DFT results

formula	space group	case	method	remark	result
monoclinic Li3PTeSe3	Cm	+1.5% biaxial (100) strain at constant perpendicular cell length	DFT-PBEsol	-	ΔE vs. the undeformed cell 2.004 meV/atom; average in-plane stress (tensile positive) 0.874 GPa
wurtzite GaP	P63mc	-1.5% biaxial strain in the (10-10) plane	r²SCAN+D3(BJ)-ATM	-	ΔE vs. the undeformed cell 5.801 meV/atom; average in-plane stress (tensile positive) -3.152 GPa
CuAl2-type Ta2Ni	-	biaxial ε_∥ = -1%, (100) plane	EAM (force field)	-	ΔE vs. the undeformed cell 1.370 meV/atom; average in-plane stress (tensile positive) -1.425 GPa
GaAl2P3	Imm2	+3% biaxial strain in the (001) plane, other dimensions held	PET-MAD-S 1.6 (machine-learned potential)	-	ΔE vs. the undeformed cell 19.48 meV/atom; average in-plane stress (tensile positive) 4.795 GPa
orthorhombic ordered BeTe0.75Se0.25	Amm2	biaxial ε_∥ = +1%, (010) plane	DFT-r2SCAN	-	ΔE vs. the undeformed cell 1.449 meV/atom; average in-plane stress (tensile positive) 1.031 GPa
rhombohedral VPbO2	R-3m	uniaxially strained by +3% along [1-100]	DFT-r2SCAN	doubtful	ΔE vs. the undeformed cell -16.54 meV/atom
rhombohedral Mo2Ru4AgAl	R-3m	uniaxial strain ∥ [0001]: -3.6%, transverse dimensions constant	PET-OMat-S (machine-learned potential)	-	ΔE vs. the undeformed cell 24.43 meV/atom; σ (uniaxial, tension positive) -15.81 GPa
tetragonal perovskite BaPbO3	-	biaxial ε_∥ = +2%, (100) plane	DFT-PBEsol	-	ΔE vs. the undeformed cell 7.095 meV/atom; average in-plane stress (tensile positive) 3.504 GPa
rutile GeO2	-	uniaxially strained by -1% along [110]	r²SCAN-L	-	ΔE vs. the undeformed cell 1.416 meV/atom; σ (uniaxial, tension positive) -4.402 GPa
tetragonal CeSnO4	P4/mmm	biaxial ε_∥ = -1.5%, (001) plane	DFT-r2SCAN	-	ΔE vs. the undeformed cell 8.111 meV/atom; average in-plane stress (tensile positive) -7.235 GPa
BaAuIn3	I4mm	+2% biaxial strain in the (110) plane, other dimensions held	PET-MAD-S 1.6 (machine-learned potential)	-	ΔE vs. the undeformed cell 8.000 meV/atom; average in-plane stress (tensile positive) 2.178 GPa
CsO	Cmce	+2.25% uniaxial strain along [010]	DFT-r2SCAN	-	ΔE vs. the undeformed cell 1.245 meV/atom; σ (uniaxial, tension positive) 0.669 GPa